{"compound": "Mn-Ni-Sn compound Mn3NiSn8", "space_group": "P422", "method": "GGA-PBEsol", "remark": "not the ground state; doubtful: the cell and its end members may not have kept one structure", "formation energy referenced to the I4/mcm phases of NiSn2 and MnSn2 [meV per atom]": 20.06}